Calculated properties

* gamma-AlTi, -3% uniaxial strain along [001]: LDA electronic density of states near the Fermi level (within about 0.2 eV) 0.887 states/eV per atom, average band velocity magnitude at E_F 3.723 10⁵ m/s, strain-induced change in total energy 3.541 meV/atom, uniaxial tensile stress (negative in compression) -2.504 GPa
* InTi2LuC (P4/mmm, no. 123): SOGGA electronic density of states near the Fermi level (within about 0.2 eV) 0.704 states/eV per atom, Hill shear modulus 96.89 GPa, polycrystalline Young's modulus (Hill) 233.9 GPa, stiffness matrix element C11 288.8 GPa, stiffness matrix element C12 82.54 GPa, stiffness matrix element C13 42.85 GPa
* Al2In2N3As (Pmm2, no. 25): HSE06 electronic density of states near the Fermi level (within about 0.2 eV) 0.089 states/eV per atom
* Ag2CuZr (I4/mmm, no. 139): MS2 electronic density of states near the Fermi level (within about 0.2 eV) 0.619 states/eV per atom, average band velocity magnitude at E_F 3.864 10⁵ m/s
* SnCu (P6/mmm): vdW-DF-cx electronic density of states near the Fermi level (within about 0.2 eV) 0.398 states/eV per atom, ΔE (vs. P63/mmc phase) 101.9 meV/atom
* Hf3CO2 (Immm, no. 71), -2% biaxial strain in the (001) plane: mBEEF electronic density of states near the Fermi level (within about 0.2 eV) 0.263 states/eV per atom
* PdLaGeN (P4/nmm, no. 129): PBEsol electronic density of states near the Fermi level (within about 0.2 eV) 0.383 states/eV per atom, Hill shear modulus 51.09 GPa, polycrystalline Young's modulus (Hill) 135.8 GPa, stiffness matrix element C11 156.6 GPa, stiffness matrix element C12 112.3 GPa, stiffness matrix element C13 104.3 GPa
* TaVCB (P-6m2, no. 187), on the lattice of VTaCN: PBEsol electronic density of states near the Fermi level (within about 0.2 eV) 0.315 states/eV per atom, average band velocity magnitude at E_F 4.672 10⁵ m/s, orientationally averaged unscreened plasma frequency 4.245 eV, ω_p (basal plane) 3.623 eV, Drude plasma frequency for light polarized along c 5.274 eV, ρ × λ (directional average) 13.93 10⁻¹⁶ Ω m²